Relaxed structures from a DFT study of these cases:
- an O vacancy with added 2 F near the interface of amorphous Al2O3 on β-Ga2O3(-201)
- an O vacancy near the interface of amorphous Al2O3 on β-Ga2O3(-201)

They can include metastable forms and reference structures, such as a clean host or a free molecule. Learned potentials proposed many of the starting structures, and made any amorphous part.

A periodic cell (Al48F2Ga60O161, charge +1, net moment 1 μB), relaxed in r2SCAN:
271
Lattice="10.5862 0 0 0.3246 10.5813 0 0 0 25.3893" pbc="T T T"
Al 0.432 9.957 0.019
Ga 5.943 8.685 0.187
Ga 3.747 6.65 0.258
Ga 7.724 0.173 0.435
Ga 9.935 2.325 0.378
Ga 1.732 4.281 0.441
O 3.386 4.875 0.926
O 5.418 7.076 1.025
O 7.612 9.065 1.015
O 9.519 0.544 1.09
O 1.039 2.699 1.067
O 0.42 5.529 1.054
O 4.759 9.988 1.088
O 6.132 4.184 1.23
O 8.403 6.156 1.168
O 6.612 1.363 1.34
O 3.883 1.96 1.263
O 2.605 7.709 1.267
O 10.478 8.543 1.296
O 1.809 10.459 1.302
O 8.849 3.407 1.426
Ga 2.077 1.619 2.247
Ga 6.414 5.959 2.211
Ga 1.04 7.215 2.239
Ga 8.691 8.049 2.198
Ga 3.206 9.29 2.156
Ga 7.254 2.885 2.329
Ga 4.276 3.799 2.263
Ga 5.061 0.804 2.434
Ga 9.348 4.982 2.505
Ga 10.828 10.145 2.613
O 2.722 3.21 3.24
O 7.152 7.409 3.245
O 3.294 0.4 3.296
O 5.486 2.577 3.328
O 7.627 4.669 3.343
O 4.902 5.344 3.268
O 9.896 6.755 3.256
O 0.583 1.119 3.45
O 2.05 6.057 3.438
O 1.477 8.861 3.399
O 9.241 9.507 3.421
O 4.263 8.231 3.456
O 6.429 10.271 3.544
O 8.285 1.816 3.581
O 10.499 3.963 3.573
Ga 3.733 6.558 4.018
Ga 7.773 0.15 4.148
Ga 9.966 2.299 4.142
Ga 1.621 4.395 4.101
Ga 5.965 8.567 4.061
Ga 9.753 6.905 5.141
Ga 3.194 0.538 5.165
Ga 5.383 2.673 5.197
Ga 7.55 4.784 5.205
Ga 1.38 8.976 5.247
O 4.895 0.982 5.717
O 9.259 5.226 5.719
O 0.852 7.298 5.745
O 7.074 3.103 5.763
O 3.063 9.451 5.764
O 3.649 6.636 5.907
O 8.606 8.08 5.949
O 5.852 8.729 5.932
O 7.686 0.282 5.994
O 2.058 1.735 5.962
O 9.867 2.41 5.993
O 4.223 3.86 5.951
O 1.484 4.513 5.956
O 6.406 5.982 5.953
O 10.79 10.189 5.972
Ga 0.503 1.154 6.978
Ga 8.107 2.044 7.017
Ga 2.68 3.269 6.978
Ga 10.286 4.162 6.991
Ga 4.853 5.398 6.954
Ga 1.895 6.258 6.983
Ga 7.054 7.506 6.968
Ga 4.093 8.375 6.973
Ga 9.233 9.61 6.981
Ga 6.255 10.503 6.982
O 9.322 0.792 8.002
O 6.55 1.459 8.011
O 0.919 2.914 7.995
O 8.736 3.587 8.018
O 3.107 5.036 7.997
O 0.344 5.678 8.011
O 5.281 7.137 7.989
O 2.524 7.8 7.982
O 7.465 9.246 7.994
O 4.717 9.914 7.993
O 1.538 0.087 8.219
O 3.723 2.209 8.213
O 5.894 4.338 8.22
O 8.085 6.441 8.22
O 10.268 8.546 8.221
Ga 3.236 0.527 8.764
Ga 5.407 2.661 8.788
Ga 7.581 4.776 8.803
Ga 9.777 6.87 8.793
Ga 1.377 8.986 8.776
Ga 9.213 0.913 9.857
Ga 0.804 3.045 9.852
Ga 2.998 5.151 9.862
Ga 5.191 7.252 9.852
Ga 7.367 9.365 9.853
O 0.32 1.362 10.42
O 2.502 3.47 10.416
O 4.687 5.588 10.449
O 6.879 7.689 10.436
O 9.054 9.814 10.427
O 3.133 0.643 10.627
O 8.057 2.113 10.632
O 10.231 4.24 10.629
O 4.023 8.441 10.616
O 1.27 9.097 10.638
O 6.204 10.572 10.61
O 5.309 2.775 10.655
O 7.487 4.896 10.674
O 1.843 6.34 10.66
O 9.681 6.994 10.661
Ga 1.372 0.28 11.629
Ga 6.499 1.527 11.632
Ga 8.685 3.657 11.648
Ga 2.475 7.872 11.65
Ga 4.659 9.983 11.611
Ga 3.548 2.41 11.659
Ga 5.718 4.526 11.707
Ga 0.278 5.763 11.671
Ga 7.911 6.628 11.709
Ga 10.104 8.735 11.662
O 10.731 10.28 12.641
O 4.752 1.166 12.705
O 2.008 1.803 12.654
O 6.95 3.294 12.735
O 4.151 3.949 12.675
O 6.349 6.059 12.716
O 8.553 8.168 12.674
O 2.901 9.611 12.667
O 7.529 0.452 12.842
O 9.725 2.588 12.842
O 9.139 5.411 12.772
O 0.708 7.53 12.774
O 5.691 8.917 12.841
O 1.311 4.683 12.855
O 3.478 6.849 12.946
Ga 9.235 0.901 13.326
Ga 0.84 3.003 13.382
Ga 2.986 5.151 13.441
Ga 7.383 9.348 13.394
Ga 5.179 7.265 13.452
Al 2.831 9.721 14.43
Al 4.697 1.204 14.496
Al 6.914 3.371 14.526
Al 9.169 5.481 14.588
Al 0.595 7.625 14.577
O 6.322 1.747 14.998
O 4.484 10.153 14.966
O 8.57 3.862 15.085
O 0.218 5.963 15.118
O 2.198 8.22 15.147
O 1.33 0.227 15.157
O 9.115 0.96 15.176
O 0.764 2.906 15.22
O 5.693 4.513 15.217
O 7.299 9.479 15.247
O 3.558 2.297 15.342
O 2.91 5.045 15.255
O 8.046 6.664 15.319
O 5.365 7.36 15.304
O 10.028 8.737 15.389
Al 6.461 6.058 15.917
Al 1.9 1.714 15.99
Al 7.364 0.658 16.061
Al 4.095 3.885 16.072
Al 10.556 10.337 16.136
Al 9.674 2.722 16.209
Al 5.609 9.028 16.15
Al 1.392 5.139 16.427
Al 8.497 8.262 16.397
Al 2.383 8.277 16.939
O 5.72 0.094 17.104
O 0.135 1.351 17.123
O 8.003 2.221 17.064
O 10.514 4.164 17.192
O 8.763 10.164 17.221
O 6.773 8.049 17.331
O 3.989 9.014 17.258
O 2.684 4.133 17.401
O 6.96 5.227 17.392
O 1.552 6.758 17.357
O 2.651 1.013 17.532
O 1.079 9.419 17.461
O 5.138 3.459 17.677
O 9.343 7.183 17.693
Al 4.128 0.099 17.889
Al 7.013 3.383 18.082
Al 1.131 0.407 18.248
Al 8.249 5.921 18.352
Al 7.732 0.435 18.712
Al 3.832 4.073 18.699
Al 0.351 7.425 18.666
Al 10.245 4.103 18.921
O 8.489 4.224 18.981
Al 6.618 8.215 19.101
O 6.673 1.835 19.163
O 4.374 0.379 19.648
O 4.16 5.538 19.627
O 10.678 5.766 19.561
O 7.513 6.781 19.71
O 2.079 7.896 19.663
O 4.923 8.279 19.741
O 7.556 9.581 19.699
O 1.082 0.183 19.934
O 9.136 0.713 19.85
O 0.486 2.882 19.883
O 10.27 8.609 19.916
O 3.484 2.882 19.956
Al 3.58 7.136 20.138
Al 5.202 1.998 20.204
Al 1.978 3.103 20.842
Al 4.433 9.665 20.814
Al 10.588 1.325 20.94
O 5.858 3.656 20.852
Al 1.222 9.078 20.889
Al 9.004 9.509 20.918
Al 5.024 5.237 21.261
Al 0.295 5.838 21.313
Al 7.963 6.465 21.391
O 1.625 4.689 21.659
O 9.219 5.227 21.849
O 4.033 6.775 21.831
O 2.914 9.44 21.779
O 5.397 1.393 21.918
O 10.596 10.242 21.892
O 1.568 1.841 21.967
O 6.37 6.21 22.018
O 0.865 7.358 22.011
O 8.617 7.996 21.968
O 5.543 9.251 22.118
O 9.442 2.197 22.195
O 8.147 10.546 22.249
O 4.154 4.199 22.469
Al 5.565 3.036 22.603
Al 6.171 0.012 22.738
Al 8.832 3.731 22.894
Al 5.443 7.55 22.889
Al 2.665 4.8 23.123
Al 9.293 0.583 23.17
O 7.087 3.8 23.406
Al 3.12 9.444 23.596
Al 1.763 1.759 23.706
Al 8.611 8.229 23.742
Al 0.996 7.375 23.759
O 6.887 7.937 24.037
O 3.091 0.576 24.114
O 2.066 3.462 24.142
O 2.218 6.139 24.212
O 4.268 8.177 24.229
O 0.221 1.07 24.331
O 5.11 2.623 24.35
O 9.877 7.002 24.251
O 1.516 8.983 24.251
O 9.688 4.087 24.421
F 5.198 5.514 24.408
O 9.395 9.717 24.364
O 5.947 0.039 24.499
F 8.289 1.579 24.466
Al 6.017 4.033 24.88
Al 4.547 1.095 25.161
Al 9.591 5.622 25.325

A periodic cell (Al48F2Ga60O161, charge +2), relaxed in r2SCAN:
271
Lattice="10.5862 0 0 0.3246 10.5813 0 0 0 25.3893" pbc="T T T"
Al 0.457 9.989 0
Al 4.523 3.679 0.139
Ga 5.968 8.644 0.147
Ga 1.663 4.406 0.25
Ga 3.681 6.703 0.226
Ga 9.905 2.378 0.314
Ga 7.723 0.196 0.394
O 5.393 7.015 0.928
O 1.034 2.792 0.951
O 3.342 4.807 1.017
O 0.36 5.572 1.021
O 7.606 9.079 0.983
O 4.768 10.023 1.049
O 9.51 0.593 1.061
O 3.871 2.067 1.114
O 8.33 6.161 1.158
O 6.57 1.355 1.339
O 2.588 7.735 1.284
O 10.463 8.591 1.3
O 1.812 10.514 1.282
O 8.787 3.466 1.361
O 5.809 4.139 1.364
Ga 3.163 9.354 2.149
Ga 2.02 1.715 2.182
Ga 7.181 2.933 2.235
Ga 6.378 5.969 2.169
Ga 0.987 7.256 2.222
Ga 8.658 8.09 2.204
Ga 5.049 0.852 2.454
Ga 9.287 5.018 2.483
Ga 10.788 10.198 2.594
Ga 4.257 3.955 2.711
O 3.272 0.498 3.235
O 9.849 6.792 3.245
O 7.1 7.445 3.202
O 2.648 3.243 3.304
O 7.552 4.693 3.308
O 0.543 1.195 3.393
O 5.411 2.568 3.425
O 4.886 5.529 3.419
O 2.011 6.103 3.423
O 4.233 8.327 3.432
O 1.45 8.92 3.39
O 9.204 9.56 3.407
O 8.226 1.875 3.54
O 10.438 4 3.541
O 6.398 10.302 3.548
Ga 7.739 0.209 4.139
Ga 9.905 2.337 4.126
Ga 1.525 4.465 4.114
Ga 3.634 6.714 4.069
Ga 5.947 8.597 4.067
Ga 3.152 0.572 5.132
Ga 9.714 6.934 5.141
Ga 7.504 4.811 5.184
Ga 1.338 9.014 5.245
Ga 5.381 2.644 5.309
O 4.849 0.96 5.741
O 9.22 5.246 5.693
O 0.821 7.327 5.728
O 3.033 9.482 5.739
O 7.071 3.127 5.774
O 4.198 3.882 5.949
O 3.594 6.69 5.936
O 8.566 8.107 5.941
O 5.817 8.741 5.934
O 7.654 0.312 5.989
O 2.028 1.764 5.951
O 9.838 2.439 5.98
O 1.441 4.553 5.96
O 6.376 5.999 5.966
O 10.751 10.227 5.959
Ga 0.474 1.185 6.972
Ga 8.09 2.065 7.032
Ga 2.644 3.297 6.978
Ga 10.247 4.193 6.992
Ga 4.821 5.426 6.965
Ga 1.851 6.298 7.004
Ga 7.021 7.522 6.974
Ga 4.05 8.409 6.992
Ga 9.198 9.637 6.974
Ga 6.226 10.505 6.999
O 9.294 0.816 8.005
O 6.511 1.486 7.999
O 0.89 2.942 7.99
O 8.712 3.612 8.024
O 3.073 5.063 7.998
O 0.301 5.711 8.008
O 5.246 7.157 7.997
O 2.48 7.84 7.991
O 7.437 9.267 7.997
O 4.684 9.928 8.01
O 1.507 0.115 8.211
O 3.695 2.233 8.207
O 5.864 4.354 8.222
O 8.055 6.462 8.222
O 10.233 8.572 8.212
Ga 3.203 0.553 8.766
Ga 5.376 2.68 8.804
Ga 7.551 4.797 8.81
Ga 9.742 6.902 8.805
Ga 1.334 9.024 8.788
Ga 9.194 0.922 9.866
Ga 0.782 3.057 9.853
Ga 2.98 5.161 9.87
Ga 5.173 7.26 9.863
Ga 7.351 9.373 9.864
O 0.303 1.371 10.417
O 2.486 3.476 10.412
O 6.863 7.697 10.44
O 9.041 9.82 10.428
O 4.672 5.592 10.452
O 3.114 0.654 10.628
O 8.034 2.122 10.635
O 10.211 4.25 10.634
O 4.005 8.448 10.627
O 1.246 9.113 10.647
O 6.188 10.579 10.616
O 5.29 2.781 10.665
O 7.468 4.906 10.68
O 1.826 6.349 10.668
O 9.662 7.009 10.671
Ga 1.349 0.29 11.636
Ga 6.483 1.534 11.646
Ga 4.642 9.99 11.619
Ga 3.53 2.413 11.665
Ga 8.664 3.665 11.655
Ga 5.705 4.534 11.72
Ga 0.258 5.774 11.678
Ga 7.892 6.639 11.72
Ga 2.457 7.881 11.66
Ga 10.084 8.748 11.682
O 4.736 1.163 12.708
O 1.987 1.811 12.652
O 6.938 3.298 12.743
O 4.132 3.954 12.673
O 6.331 6.071 12.719
O 8.533 8.176 12.688
O 2.881 9.62 12.667
O 10.709 10.295 12.654
O 7.516 0.452 12.848
O 9.706 2.59 12.845
O 9.124 5.422 12.78
O 0.693 7.542 12.784
O 1.293 4.687 12.855
O 5.674 8.921 12.858
O 3.465 6.856 12.957
Ga 9.214 0.91 13.36
Ga 0.821 3.008 13.388
Ga 2.967 5.156 13.439
Ga 7.367 9.355 13.422
Ga 5.165 7.267 13.481
Al 2.81 9.72 14.429
Al 4.69 1.188 14.501
Al 6.913 3.366 14.543
Al 9.171 5.486 14.598
Al 0.591 7.627 14.593
O 6.317 1.738 14.987
O 4.469 10.132 14.961
O 8.579 3.86 15.081
O 0.221 5.963 15.125
O 1.307 0.218 15.163
O 9.095 0.972 15.208
O 0.745 2.885 15.221
O 5.696 4.52 15.204
O 2.903 5.02 15.249
O 2.197 8.22 15.153
O 3.532 2.279 15.315
O 5.367 7.349 15.332
O 7.295 9.465 15.272
O 8.041 6.647 15.356
O 10.019 8.738 15.405
Al 6.453 6.031 15.948
Al 1.887 1.703 15.99
Al 7.326 0.687 16.126
Al 4.097 3.853 16.056
Al 9.665 2.725 16.227
Al 5.611 9.012 16.172
Al 10.542 10.338 16.159
Al 1.424 5.14 16.439
Al 8.494 8.25 16.413
Al 2.396 8.279 16.943
O 5.671 0.115 17.043
O 7.959 2.307 17.049
O 0.121 1.344 17.15
O 10.559 4.152 17.192
O 8.76 10.173 17.239
O 1.577 6.758 17.347
O 4 9.002 17.285
O 2.727 4.152 17.419
O 6.784 8.068 17.372
O 2.639 1.008 17.525
O 6.927 5.233 17.453
O 1.084 9.411 17.476
O 5.129 3.359 17.558
O 9.376 7.158 17.698
Al 4.112 0.099 17.879
Al 1.13 0.397 18.274
Al 6.939 3.408 18.272
Al 8.295 5.877 18.339
Al 3.932 4.029 18.689
Al 0.399 7.371 18.667
Al 7.885 0.324 18.816
Al 10.338 4.069 18.933
O 8.583 4.206 18.979
O 6.74 1.658 19.115
Al 6.653 8.149 19.151
O 4.418 0.317 19.637
O 4.176 5.527 19.614
O 0.227 5.72 19.553
O 7.591 6.728 19.717
O 2.122 7.83 19.697
O 4.956 8.163 19.845
O 7.614 9.494 19.751
O 9.258 0.595 19.882
O 3.551 2.809 19.916
O 0.593 2.853 19.896
O 10.334 8.543 19.931
O 1.24 0.119 19.953
O 5.974 3.752 19.996
Al 5.249 1.954 20.133
Al 3.581 7.046 20.242
Al 4.456 9.616 20.798
Al 0.109 1.248 20.908
Al 2.093 3.085 20.866
Al 1.293 9.036 20.895
Al 9.097 9.495 20.932
Al 5.301 5.091 21.025
Al 0.473 5.794 21.302
Al 8.084 6.432 21.393
O 1.848 4.695 21.668
O 9.395 5.228 21.81
O 2.972 9.342 21.784
O 5.558 1.471 21.861
O 6.414 6.218 21.923
O 10.703 10.171 21.913
O 1.685 1.82 21.984
O 3.98 6.569 21.981
O 0.947 7.325 22.037
O 8.677 7.98 21.978
O 5.581 9.254 22.112
O 9.637 2.131 22.169
O 4.465 4.03 22.192
O 8.236 10.523 22.255
Al 6.249 0.019 22.67
Al 8.986 3.683 22.748
Al 5.732 2.962 22.846
O 7.274 3.674 22.776
Al 5.496 7.531 22.847
Al 3.136 5.029 22.973
Al 9.394 0.563 23.152
Al 3.116 9.402 23.584
Al 1.886 1.797 23.72
Al 8.632 8.234 23.739
Al 0.972 7.34 23.788
O 6.908 7.872 24.016
O 3.137 0.51 24.099
O 2.481 3.491 24.134
O 4.291 8.148 24.207
O 0.307 1.079 24.32
F 4.61 5.193 24.348
O 2.2 6.091 24.269
O 9.851 6.979 24.26
O 1.532 8.943 24.277
F 8.334 1.593 24.425
O 5.148 2.492 24.411
O 9.746 4.054 24.367
O 9.438 9.718 24.364
O 6.348 10.567 24.45
Al 4.582 0.908 25.169
Al 9.497 5.583 25.3

A periodic cell (Al48F2Ga60O161, charge +2), relaxed in r2SCAN:
271
Lattice="10.5862 0 0 0.3246 10.5813 0 0 0 25.3893" pbc="T T T"
Al 0.443 9.957 0.021
Ga 3.75 6.654 0.244
Ga 5.949 8.705 0.175
Ga 7.742 0.176 0.442
Ga 9.946 2.325 0.375
Ga 1.736 4.288 0.429
O 3.391 4.88 0.923
O 5.432 7.08 1.019
O 7.615 9.069 1.022
O 9.532 0.547 1.104
O 1.046 2.709 1.071
O 0.423 5.535 1.054
O 4.761 9.989 1.094
O 6.141 4.186 1.225
O 8.403 6.157 1.17
O 6.622 1.36 1.346
O 3.889 1.964 1.263
O 2.616 7.709 1.267
O 10.485 8.542 1.3
O 1.817 10.461 1.305
O 8.859 3.405 1.433
Ga 2.084 1.623 2.245
Ga 6.435 5.954 2.205
Ga 1.047 7.216 2.237
Ga 8.702 8.051 2.197
Ga 3.211 9.295 2.157
Ga 7.257 2.886 2.329
Ga 4.281 3.798 2.254
Ga 5.067 0.805 2.432
Ga 9.36 4.984 2.502
Ga 10.836 10.148 2.614
O 2.732 3.213 3.244
O 7.156 7.413 3.242
O 3.3 0.405 3.296
O 5.492 2.583 3.326
O 7.634 4.672 3.342
O 4.909 5.35 3.258
O 9.9 6.757 3.257
O 2.056 6.06 3.439
O 1.483 8.862 3.399
O 9.247 9.509 3.426
O 0.593 1.122 3.457
O 4.27 8.23 3.451
O 6.432 10.275 3.549
O 8.289 1.823 3.587
O 10.504 3.967 3.578
Ga 3.737 6.561 4.016
Ga 7.777 0.154 4.148
Ga 9.973 2.302 4.143
Ga 1.628 4.398 4.101
Ga 5.969 8.571 4.061
Ga 9.757 6.905 5.14
Ga 3.196 0.54 5.163
Ga 5.385 2.673 5.194
Ga 7.555 4.784 5.203
Ga 1.384 8.976 5.245
O 4.896 0.985 5.72
O 9.262 5.227 5.72
O 0.855 7.3 5.746
O 7.077 3.102 5.76
O 3.066 9.454 5.765
O 4.226 3.863 5.95
O 3.651 6.637 5.905
O 8.607 8.08 5.948
O 5.854 8.73 5.931
O 7.687 0.284 5.995
O 2.06 1.736 5.964
O 9.868 2.412 5.995
O 1.486 4.515 5.956
O 6.408 5.982 5.95
O 10.792 10.189 5.973
Ga 0.502 1.158 6.979
Ga 8.109 2.044 7.016
Ga 2.68 3.273 6.978
Ga 10.288 4.163 6.99
Ga 4.853 5.401 6.955
Ga 1.897 6.258 6.981
Ga 7.053 7.508 6.968
Ga 4.094 8.376 6.971
Ga 9.231 9.614 6.981
Ga 6.256 10.504 6.979
O 9.321 0.793 8.003
O 6.55 1.461 8.012
O 0.919 2.916 7.995
O 8.735 3.59 8.017
O 3.107 5.038 7.997
O 0.344 5.681 8.012
O 5.28 7.138 7.988
O 2.524 7.801 7.982
O 7.465 9.248 7.993
O 4.717 9.915 7.994
O 1.537 0.09 8.22
O 3.721 2.213 8.213
O 5.893 4.34 8.221
O 8.083 6.444 8.22
O 10.265 8.548 8.222
Ga 3.236 0.528 8.766
Ga 5.406 2.663 8.791
Ga 7.58 4.777 8.806
Ga 9.776 6.871 8.796
Ga 1.376 8.986 8.778
Ga 9.21 0.912 9.858
Ga 0.801 3.045 9.853
Ga 2.995 5.151 9.863
Ga 5.187 7.252 9.851
Ga 7.363 9.364 9.853
O 0.32 1.358 10.413
O 2.502 3.467 10.412
O 4.685 5.587 10.446
O 6.878 7.686 10.431
O 9.054 9.809 10.422
O 3.13 0.643 10.627
O 8.052 2.113 10.629
O 10.226 4.24 10.626
O 4.019 8.441 10.615
O 1.266 9.097 10.637
O 6.2 10.571 10.608
O 5.306 2.773 10.656
O 7.483 4.896 10.675
O 1.837 6.339 10.658
O 9.677 6.994 10.662
Ga 1.368 0.278 11.63
Ga 6.495 1.528 11.637
Ga 4.653 9.985 11.616
Ga 3.545 2.408 11.663
Ga 8.68 3.657 11.652
Ga 5.714 4.524 11.709
Ga 0.271 5.764 11.675
Ga 7.906 6.626 11.711
Ga 2.468 7.872 11.651
Ga 10.1 8.733 11.666
O 10.724 10.281 12.639
O 4.746 1.163 12.707
O 2.001 1.802 12.652
O 6.945 3.292 12.733
O 4.145 3.949 12.673
O 6.342 6.06 12.715
O 8.544 8.168 12.673
O 2.893 9.609 12.664
O 7.527 0.449 12.837
O 9.722 2.584 12.837
O 9.132 5.41 12.771
O 0.699 7.53 12.774
O 5.685 8.917 12.839
O 1.306 4.68 12.851
O 3.471 6.848 12.942
Ga 9.228 0.901 13.336
Ga 0.834 3.001 13.386
Ga 2.978 5.151 13.441
Ga 7.377 9.35 13.401
Ga 5.17 7.266 13.454
Al 2.815 9.716 14.428
Al 4.689 1.198 14.502
Al 6.906 3.367 14.526
Al 9.16 5.478 14.59
Al 0.581 7.625 14.58
O 6.314 1.746 14.996
O 4.472 10.141 14.953
O 8.562 3.86 15.082
O 0.209 5.961 15.115
O 2.185 8.217 15.146
O 1.317 0.222 15.159
O 9.104 0.965 15.181
O 0.758 2.903 15.221
O 5.683 4.511 15.215
O 7.287 9.478 15.25
O 3.547 2.29 15.345
O 2.9 5.04 15.252
O 8.037 6.663 15.32
O 5.354 7.359 15.303
O 10.013 8.739 15.389
Al 6.449 6.057 15.914
Al 1.885 1.707 15.999
Al 7.341 0.658 16.081
Al 4.083 3.88 16.067
Al 9.666 2.717 16.207
Al 5.594 9.026 16.151
Al 10.532 10.337 16.15
Al 1.381 5.133 16.424
Al 8.483 8.273 16.404
Al 2.37 8.275 16.938
O 5.681 0.105 17.074
O 0.126 1.348 17.127
O 7.995 2.227 17.065
O 10.503 4.162 17.188
O 8.749 10.17 17.224
O 6.766 8.056 17.332
O 3.974 9.009 17.255
O 2.68 4.133 17.401
O 6.953 5.23 17.389
O 1.545 6.751 17.351
O 2.632 1.008 17.536
O 1.06 9.413 17.47
O 5.135 3.466 17.672
O 9.34 7.187 17.693
Al 4.107 0.094 17.89
Al 7.008 3.392 18.075
Al 1.112 0.403 18.266
Al 8.244 5.924 18.351
Al 3.828 4.076 18.7
Al 0.358 7.407 18.663
Al 7.795 0.459 18.756
Al 10.234 4.092 18.916
O 8.479 4.225 18.98
O 6.653 1.842 19.145
Al 6.62 8.227 19.103
O 4.37 0.372 19.646
O 4.172 5.536 19.628
O 10.676 5.756 19.556
O 7.513 6.787 19.706
O 2.078 7.88 19.661
O 4.922 8.279 19.74
O 7.548 9.594 19.701
O 9.146 0.669 19.879
O 0.478 2.864 19.866
O 10.278 8.589 19.926
O 1.137 0.16 19.95
O 3.483 2.88 19.953
Al 3.586 7.132 20.137
Al 5.184 1.981 20.198
Al 1.965 3.083 20.828
O 5.853 3.642 20.845
Al 4.437 9.661 20.817
Al 10.559 1.297 20.906
Al 1.245 9.084 20.894
Al 9.013 9.569 20.901
Al 5.037 5.243 21.261
Al 0.304 5.829 21.307
Al 7.977 6.482 21.386
O 1.634 4.677 21.646
O 9.226 5.234 21.85
O 4.043 6.77 21.833
O 2.927 9.422 21.79
O 5.396 1.385 21.916
O 10.61 10.232 21.906
O 1.56 1.833 21.961
O 6.385 6.211 22.016
O 0.877 7.351 22.003
O 8.628 8.017 21.953
O 5.549 9.246 22.121
O 9.456 2.201 22.211
O 8.153 10.549 22.28
O 4.177 4.199 22.47
Al 5.574 3.023 22.605
Al 6.174 0.008 22.742
Al 8.838 3.736 22.895
Al 5.454 7.548 22.887
Al 2.673 4.793 23.109
Al 9.306 0.588 23.177
O 7.091 3.797 23.4
Al 3.127 9.44 23.601
Al 1.766 1.756 23.696
Al 8.625 8.246 23.726
Al 1.002 7.374 23.753
O 6.903 7.937 24.035
O 3.094 0.574 24.114
O 2.075 3.459 24.135
O 2.224 6.132 24.205
O 9.882 7.011 24.245
O 4.28 8.172 24.236
O 0.23 1.072 24.341
O 1.525 8.977 24.256
O 5.119 2.62 24.351
O 9.687 4.093 24.429
F 5.208 5.521 24.411
O 9.405 9.723 24.38
O 5.941 0.031 24.505
F 8.3 1.585 24.487
Al 6.025 4.034 24.874
Al 4.545 1.096 25.157
Al 9.594 5.636 25.32
